formula; symmetry; system; measured; theory; result
intermetallic Pt2AgAuGa4; Pm; -; -; HISS+SOC; density of states within about 0.2 eV of the Fermi level 0.200 states/eV per atom
intermetallic MnCo; Pm-3m; -; -; r2SCAN; "density of states within about 0.2 eV of the Fermi level 0.772 states/eV per atom; mean Fermi velocity 3.601 10⁵ m/s; spin polarisation near the Fermi level 81.70 %; largest spin moment on one atom 3.095 μB"
titanium cobalt palladium silicide Ti2CoPd2Si4; P-3m1; on the lattice of Ti2CoNi2Si4; -; MVS; density of states within about 0.2 eV of the Fermi level 0.531 states/eV per atom
MnAl; Pm-3m; -0.5% biaxial strain in the (110) plane; unstrained MnAl (τ, P4/mmm): ordered moment = 1.94 μB (for Mn); LDA; "density of states within about 0.2 eV of the Fermi level 1.186 states/eV per atom; mean Fermi velocity 2.349 10⁵ m/s; spin polarisation near the Fermi level -78.27 %; largest spin moment on one atom 1.865 μB"
intermetallic ZrFeCoIn; F-43m; -; -; r2SCAN; "density of states within about 0.2 eV of the Fermi level 0.222 states/eV per atom; mean Fermi velocity 1.866 10⁵ m/s"
intermetallic Ir5Ni; P4/mmm; -; -; r2SCAN+rVV10; density of states within about 0.2 eV of the Fermi level 0.946 states/eV per atom
intermetallic YRu; Pm-3m; -2.25% uniaxial strain along [111], other dimensions held; -; WC; "density of states within about 0.2 eV of the Fermi level 0.824 states/eV per atom; mean Fermi velocity 5.717 10⁵ m/s; energy relative to the unstrained cell 5.668 meV/atom; uniaxial stress, positive in tension -4.648 GPa"
titanium nickel germanide TiNiGe; P4/nmm; -; -; MS-PBEl; density of states within about 0.2 eV of the Fermi level 0.478 states/eV per atom
potassium zirconium tantalum oxide K2ZrTaO6; Fm-3m; -; -; r2SCAN; density of states within about 0.2 eV of the Fermi level 0.519 states/eV per atom
ordered BaSi0.25Ge0.75; Cm; -; -; rev-vdW-DF2; density of states within about 0.2 eV of the Fermi level 0.352 states/eV per atom
intermetallic HfTiCu; P4/nmm; -; -; MGGAC; density of states within about 0.2 eV of the Fermi level 0.453 states/eV per atom
Fe3Co2Pt; P-3m1; on the lattice of Fe3Co2Ni; -; revTPSS; "density of states within about 0.2 eV of the Fermi level 1.037 states/eV per atom; spin polarisation near the Fermi level -72.66 %; largest spin moment on one atom 2.751 μB"
1T-tungsten disulfide; -; -; -; LDA+SOC; density of states within about 0.2 eV of the Fermi level 0.406 states/eV per atom
Mg2Fe3Ge; R-3m; -; -; WC; "density of states within about 0.2 eV of the Fermi level 0.860 states/eV per atom; spin polarisation near the Fermi level -52.72 %; largest spin moment on one atom 1.978 μB"
intermetallic SrAuSn2; Cmcm; +2% uniaxial strain along [100], other dimensions held; -; r2SCAN; "density of states within about 0.2 eV of the Fermi level 0.318 states/eV per atom; energy relative to the unstrained cell 2.103 meV/atom; uniaxial stress, positive in tension 1.207 GPa"
intermetallic Ag3Cu7; C2/m; -; -; PBEsol; density of states within about 0.2 eV of the Fermi level 0.282 states/eV per atom
UCu5; F-43m; -; -; r2SCAN+SOC; density of states within about 0.2 eV of the Fermi level 1.648 states/eV per atom
CoInCu4; Pm; -; -; r2SCAN; "density of states within about 0.2 eV of the Fermi level 0.375 states/eV per atom; spin polarisation near the Fermi level -28.45 %; largest spin moment on one atom 1.763 μB"
TiCuNiGa; F-43m; -; -; PBEsol; "density of states within about 0.2 eV of the Fermi level 0.459 states/eV per atom; mean Fermi velocity 3.212 10⁵ m/s; shear modulus (Hill average) 54.16 GPa; Young's modulus (Hill average) 146.8 GPa; elastic constant C11 194.2 GPa; elastic constant C12 155.6 GPa"
PtTaSe2Te2; P-3m1; -; -; r2SCAN+rVV10; "density of states within about 0.2 eV of the Fermi level 0.389 states/eV per atom; shear modulus (Hill average) 24.72 GPa; Young's modulus (Hill average) 61.40 GPa; elastic constant C11 133.1 GPa; elastic constant C12 38.30 GPa; elastic constant C13 20.08 GPa"
strontium iridium phosphide SrIr4P3; P4/mmm; -; -; optB86b-vdW; density of states within about 0.2 eV of the Fermi level 0.365 states/eV per atom
A15 CoV3; -; -3% uniaxial strain along [001], other dimensions held; -; r2SCAN; "density of states within about 0.2 eV of the Fermi level 0.644 states/eV per atom; energy relative to the unstrained cell 16.27 meV/atom; uniaxial stress, positive in tension -14.61 GPa"
intermetallic Ta2Ru; P-3m1; -; -; revTPSS; density of states within about 0.2 eV of the Fermi level 0.394 states/eV per atom
intermetallic TiV5W2; I4/mmm; -; -; WC; density of states within about 0.2 eV of the Fermi level 1.550 states/eV per atom